DFT results

Within DFT (r2SCAN), Ra₂AmReO₆ [Fm3̄m] is found to have a net magnetic moment μ of 0.00 μ_B/atom.
Within r2SCAN+U, MnOF [Imma] is found to have a net magnetic moment μ of 0.00 μ_B/atom.
copper cobaltite [Cm] was studied in r2SCAN+U, where its net magnetic moment μ equals 0.00 μ_B/atom.
Na4ReO5 [P-1] was studied in DFT (r2SCAN), where its net magnetic moment μ equals 0.10 μ_B/atom.